[r2SCAN+D3(BJ)] rhombohedral TaWS4 in R3m, No. 160, Bi dopant on a S site (site 4 of 4), 1 in 16: lattice parameter a = 3.214 Å, lattice parameter c = 38.49 Å, average distance from the dopant site to its 3 nearest neighbors = 3.008 Å, ΔV_atom/V_atom = 3.186 %
[mBEEF] Ta4V3Rh in P4/mmm, Mo substituting for V (site 3 of 3), 1 in 12: electronic DOS in a window of about ±0.4 eV centered on the Fermi energy = 1.025 states/eV per atom
[DFT-HSE06] ScHf3Pt2, thin (110)-oriented layer, about 8 Å thick (on the ordered crystal's own axes), with Ti for the outermost Sc: total magnetic moment per atom = 0.1 μB/atom
[vdW-DF2] orthorhombic La3Ni2N3SbP in Cmcm, No. 63 (remark: doubtful: it includes the strain energy of another functional's geometry): mixing energy relative to La3Ni2N3P2 and La3Ni2N3Sb2 in the I4/mmm structure = 12.91 meV/atom
[DFT-r2SCAN] K2TcCl6, thin (111)-oriented layer, about 11 Å thick, with Rb for the outermost K: calculated band gap Eg = 0.0 eV
[DFT-HSE06] tetragonal Mg2PdSn2 (001) in I41/amd, No. 141, 19.6 Å film (remark: doubtful: it includes the strain energy of another functional's geometry): surface energy γ = 0.8 J/m2
[DFT-r2SCAN] hexagonal Y3PtPd2In3 (10-10) in P-62m, No. 189, 13.1 Å film (remark: doubtful): electronic DOS in a window of about ±0.2 eV centered on the Fermi energy = 0.642 states/eV per atom
[DFT-r2SCAN] Au6Zn8Ga in R-3: formation energy = -0.2 eV per atom
[OFR2] trigonal ScHf2B6 in P-31m, No. 162, W dopant on a Hf site, 1 in 12: electronic DOS in a window of about ±0.4 eV centered on the Fermi energy = 0.135 states/eV per atom
[DFT-HSE06] La2Y2AlGa3 in P-4m2: calculated band gap Eg = 0.0 eV
[r2SCAN+rVV10] trigonal MgHgBeS3 (11-20) in P3m1, No. 156, 7.7 Å film: E_vac − E_CBM = 3.8 eV
[AM05] γ′-Ni3Al, Pb dopant on a Ni site, 8.33% Pb (remark: doubtful: the average over energy may be far from the value at the Fermi level itself, and can even change the other way): electronic DOS in a window of about ±0.4 eV centered on the Fermi energy = 0.668 states/eV per atom
[optB88-vdW] tetragonal Ni2CuIn (100) in I4/mmm, No. 139, 5.8 Å film: electronic DOS in a window of about ±0.2 eV centered on the Fermi energy = 0.595 states/eV per atom
[mBEEF] tetragonal K4H3F in I4/mmm, No. 139, neutral K vacancy (next to 2 F and 4 H), 32-atom cell, from the pure elements (remark: doubtful: it includes the strain energy of another functional's geometry): defect formation energy = 3.5 eV
[r2SCAN+D4] LaInO in P4/nmm, (100) surface, 6.1 Å film: surface energy γ = 0.8 J/m2
[HSE12] monoclinic Bi2Ge2O7 (110) in C2/m, No. 12, 17.0 Å film: E_vac − E_CBM = 3.4 eV
[DFT-PBEsol] tetragonal Y2FePt3Ge4 in P-4m2, No. 115, Ir dopant on a Pt site (4-fold site), 1 in 12: electronic DOS in a window of about ±0.4 eV centered on the Fermi energy = 0.529 states/eV per atom
[optPBE-vdW] orthorhombic Cu2SnSSe2 (110) in Cmc21, No. 36, 5.9 Å film: VBM depth below vacuum = 5.3 eV
[MACE-MPA-0 (machine-learned potential)] TiCo2Cu in P4/mmm, neutral Co vacancy, 32-atom cell, from the pure elements: defect formation energy = 1.4 eV
[DFT-PBEsol] Y2Ga2Se in R-3m, S substituting for Se, 1 in 7: substitutional energy = -0.4 eV
[DFT-PBEsol] rhombohedral Y2Co3Ge in R-3m, No. 166 (remark: doubtful: the cells may be in different spin or electronic states, so their differences needn't come from the stated change): electronic DOS in a window of about ±0.4 eV centered on the Fermi energy = 1.105 states/eV per atom
[DFT-PBEsol] tetragonal ordered Ge0.125Si0.875 in P-4m2, No. 115, Co dopant on a Si site (site 3 of 4), 1 in 28 (remark: doubtful: the moment doesn't fit the electron count, so bands are partly filled on this k-mesh): total magnetization of the cell = 0.781 μB, largest single-site spin moment (m_max) = 0.383 μB
[HSE06+D3(BJ)] orthorhombic NbV3S8 in Imm2, No. 44: total magnetic moment per atom = 0.3 μB/atom
[HISS] hexagonal TaRh3 (0001) in P63/mmc, No. 194, 11.0 Å film: electronic DOS in a window of about ±0.2 eV centered on the Fermi energy = 0.950 states/eV per atom